[DFT-r2SCAN] low-density amorphous InGaZnO4 (5.53 g/cm³), Ga atom (bonded to 4 O; 3.09 Å from the defect) at interstitial H (charge -1; as H on metal; nearest metals Zn at 1.7 Å, In at 1.9 Å, Ga at 3.1 Å, Ga at 3.4 Å and Zn at 3.4 Å) (remark: not checked against measurements; a learned potential made the glass; usually not the lowest form at this charge; without the cell's charged background, about 0.2 eV higher per unit of positive charge; with the core hole its sign may differ): initial-state Ga 1s binding-energy shift (relative to its element's mean in the defect-free film) = -0.08 eV, initial-state Ga 1s binding-energy shift (relative to the same atom without the defect) = 0.01 eV